| Crystal | System | Method | Remark | E − E(H on surface) [eV] |
|---|---|---|---|---|
| subsurface interstitial H under the Ru(10-11) surface | the most weakly bound atom of an adsorbed layer of 10.6 H atoms/nm² (7 per cell), with the others left on the surface, most stable site up to 2.15 Å deep | rev-vdW-DF2 | this method missed its lab check on pure metals | 1.05 |
| H at a subsurface interstitial site of Ti(0001) | 1.9 × 10¹⁴ H atoms/cm², most stable position in the 2.15–4.3 Å depth range | r2SCAN+rVV10 on rescaled rev-vdW-DF2 geometries | the same calculation in rev-vdW-DF2 missed its lab check on pure metals; magnetic, but relaxed without spin | 0.64 |